Compound & Symmetry & Case & Functional & Remark & Isotropic ⁶⁹Ga hyperfine coupling a [MHz] & Axial ⁶⁹Ga hyperfine coupling b (A∥ = a + 2b) [MHz] \\
\hline
wurtzite GaN & P63mc & Pb on Ga's site, charge 0, spin 1/2, about C3v symmetry, nucleus: Ga with 4 N at 1.92 to 1.95 Å, 1.92 Å from the atom with the most spin, mean of 3 alike & DD-PBE0 on HSE06 geometries & the isotropic part lacks core polarization & -19.5 & 0.77 \\